First-principles data

With r²SCAN, we obtain for the Σ3 (112)[1-10] symmetric tilt grain boundary in L1₂ Al3Sc with Ni at the Al site (0.61 solute atoms per nm²) (remark: not checked against measurements) a segregation energy at the most favorable site relative to the corresponding bulk Al3Sc site, negative if segregating of -0.21 eV.